Simulation summary

Calculations on Al2GaIn2N5 (space group R3m, no. 160) with r²SCAN yield a m_e* of 0.16 mₑ.

With AM05, we obtain for Se3SnTeZn3 (space group Pm, no. 6) an atomic volume of 26.1 Å^3/atom.

With r²SCAN, we obtain for In2PSb (space group R3m) an enthalpy of formation of -0.25 eV per atom.

Calculations on CaSnO3 (space group R-3) (-1% uniaxial strain along [11-20]) with HSE06+BSE yield a real part of the complex refractive index at 589 nm with excitonic effects of 2.007.

With optB88-vdW, we obtain for BaBi2O4 (space group C2/m) (at 3 GPa) a calculated VBM–CBM gap of 2.59 eV.

With r²SCAN, we obtain for Mo2Si (space group I4/mcm, no. 140) (keeping the Ta2Si lattice) (remark: without LO-TO splitting) an ω_max(Γ) of 404 1/cm.

With r2SCAN+D4, we obtain for Al4GaN5 (space group Immm, no. 71) (-3.6% biaxial strain parallel to (001), zero out-of-plane strain) a static dielectric constant κ of 16.3.

With HSE03, we obtain for Ge3Pb2Si (space group P3m1, no. 156) an electronic DOS in a window of about ±0.2 eV centered on the Fermi energy of 0.092 states/eV per atom.

Calculations on CaLa2Ir (space group R3m) with r2SCAN+SOC yield an electronic DOS in a window of about ±0.2 eV centered on the Fermi energy of 0.978 states/eV per atom and an average band velocity magnitude at E_F of 3.073 10⁵ m/s.

Calculations on GeS4Si (space group I-4, no. 82) with HSE yield a calculated E_g (direct) of 3.848 eV.

With r²SCAN, we obtain for RbNCO (space group R3m) an enthalpy of formation of -1.10 eV per atom.

With GGA-PBEsol, we obtain for BiCl6CsPb (space group P312, no. 149) an average high-frequency dielectric constant of 3.107, a directionally averaged long-wavelength refractive index of 1.763 and an extraordinary minus ordinary refractive index of -0.183.